Simulation summary

rhombohedral NiAsO$_{3}$ (R3, rhombohedral) was studied in r²SCAN+U, where its calculated VBM–CBM gap equals 2.46 eV.
Within DFT-HSE06, orthorhombic CaCTeO$_{5}$ (Pbca, orthorhombic) is found to have a calculated VBM–CBM gap of 5.48 eV.